At the r2SCAN+U level, Bi2NiCrO6 [R3] shows a calculated band gap of 0.00 eV.
According to PBE0, SrLa2Ga2O7 [I4mm] has a calculated least direct gap of 5.72 eV, a density of 6.79 g/cm³ and an energy above competing phases of 57 meV/atom.
According to DFT-r2SCAN, tetragonal disodium acetylide [I41/amd, No. 141] has an electronic permittivity by r2SCAN of 2.14.
At the r2SCAN+D4 level, triclinic Br12 N4 P4 [P-1, No. 2] shows a density of 3.35 g/cm³ and an energy above competing phases of 50 meV/atom.
At the r2SCAN+U+rVV10 level, monoclinic Br1 Cl2 Mn1 [C2/m, No. 12] shows a volume of 25.0 Å³/atom.
At the DFT-PBE level, Ba2LuNbO6 [Fm-3m] shows a net moment of 0.00 μB/atom.
According to r2SCAN+U, Cs2NaMoF6 [Fm-3m] has a density of 4.78 g/cm³ and an energy above competing phases of -62 meV/atom.
At the r2SCAN+D4 level, (C2H6O)2(Cl2) [C2/m] shows a net moment of 0.00 μB/atom.